Within HSE06, the (010) Bi₅TeY₆ surface (C2/m) (19.8 Å thin film) is found to have a theoretical band gap of 0.0 eV.

Br₆LiRb₂Rh (P3̄m1) was studied in HSE06, where its theoretical band gap equals 3.0 eV.

Within HSEsol, the (010) Ba₂FN₂ surface (C2/c) (8.2 Å thin film) is found to have a theoretical band gap of 0.7 eV.

Au₃Ca₄Zn (Pmm2) was studied in OFR2, where its theoretical band gap equals 0.0 eV.

Within PBEsol, the (110) Fe₅NiPd₃Pt surface (P4mm) (3.7 Å thin film) is found to have a theoretical band gap of 0.0 eV.

GaSc₆Zn (Amm2) was studied in GAM, where its theoretical band gap equals 0.0 eV.

bismuth niobate (BiNbO₄) (I4₁/a) was studied in HSE06, where its theoretical band gap equals 4.1 eV. When BiNbO4 (phase not stated) is measured, the band gap is 3.5 eV.

Y5Sc4In4 (I4/m) was studied in LDA, where its theoretical band gap equals 0.0 eV.

Ru₁₂W (Im3̄) was studied in HISS, where its theoretical band gap equals 0.0 eV.

the (110) Al₂Ga₂InN₅ surface (I4mm) (8.6 Å thin film) was studied in HSE06, where its theoretical band gap equals 1.9 eV.

SiSn (P2₁) was studied in r²SCAN, where its theoretical band gap equals 0.5 eV.

Within HSE06, the (010) surface of FeSeS (P21/c) (8.3 Å film) (remark: doubtful: the k-points may have missed a band edge, or a crossing of bands) is found to have a theoretical band gap of 1.5 eV.